First-principles data

crystal, space group, functional, result
Hf2MnFe3, P63/mmc, "r2SCAN with spin-orbit coupling, self-consistent", MAE per unit volume K in r2SCAN with self-consistent spin-orbit coupling 1.22 MJ/m³; self-consistent r2SCAN magnetic anisotropy energy per magnetic atom 0.111 meV
Sc₂Hf₅O₁₃, "P1, no. 1", r²SCAN, theoretical density 8.77 g/cc; atomisation energy per atom 7.62 eV per atom
BiIn₂Te₂, "R-3m, no. 166", r2SCAN+rVV10, formation energy -0.34 eV per atom
HgNiF₆, "R-3, no. 148", r²SCAN, average volume per atom 12.6 A^3/atom
TaFeCoSi, "F-43m, no. 216", r²SCAN, theoretical density 10.87 g/cc; energy relative to the most stable decomposition products 146 meV per atom; atomisation energy per atom 5.87 eV per atom; N(EF) 0.19 per eV per atom
K₃Na₁₂I₅F₁₀, "P4/mmm, no. 123", r²SCAN, theoretical density 3.19 g/cc; energy relative to the most stable decomposition products 50 meV per atom; atomisation energy per atom 3.47 eV per atom
EuTcH₈, "C2/m, no. 12", r²SCAN, net spin moment 0.70 μB per atom
La₂Al₃, "Cmcm, no. 63", r²SCAN, formation energy -0.47 eV per atom
YSc5Ga3, P6322, GGA-PBE, average volume per atom 21.5 A^3/atom
EuPdAg₄, "R3m, no. 160", r²SCAN, bulk elastic modulus 87 GPa
CsMn₂AsS, "P4/mmm, no. 123", r2SCAN+rVV10, average volume per atom 24.8 A^3/atom
iron telluride (FeTe), "Amm2, no. 38", r²SCAN, formation energy 0.06 eV per atom
CuGeTeO₆, "Pc, no. 7", r²SCAN, shear elastic modulus 91 GPa; Young's modulus E 237 GPa
NaY₂NbO₆, "P2₁/c, no. 14", HSE, calculated bandgap 5.30 eV
AgHgVO4, C2, r²SCAN, net spin moment 0.00 μB per atom
Cs₂AgF₅, "P4/mmm, no. 123", r²SCAN, formation energy -2.01 eV per atom